Computed values

When Fe2CoPt (Amm2) (+1.5% uniaxial strain along [001]) is calculated with EAM (force field), the strain energy per atom is 0.341 meV/atom and the uniaxial stress (+ tensile, − compressive) is 0.656 GPa.